Formula & Symmetry & Case & Functional & Density of states within about 0.4 eV of the Fermi level [states/eV per atom] \\
\hline
Ti$_{4}$HfC$_{2}$N$_{3}$ & R3m & neutral C monovacancy (next to 6 Ti), 40-atom cell & DFT-PBEsol & 0.332 \\